DFT results

Calculations on Hf9Zr3N5F [Cm] (middle impurity pair) with PET-OMat-S (machine-learned potential) yield a defect pairing energy (negative when pairing is favourable) of 0.026 eV.

Calculations on Pd11SiIn4 [Immm] (middle pair) with GGA-PBEsol (remark: doubtful) yield a defect pairing energy (negative when pairing is favourable) of -0.703 eV.

Calculations on AlGe13C2 [Cm] (middle impurity pair) with HSE12s (remark: doubtful: it includes the strain energy of another functional's geometry) yield a defect pairing energy (negative when pairing is favourable) of -0.001 eV.

With PET-OMat-S (machine-learned potential), we obtain for La2Nb25C27 [Immm] (close dopant pair) a defect pairing energy (negative when pairing is favourable) of -0.503 eV.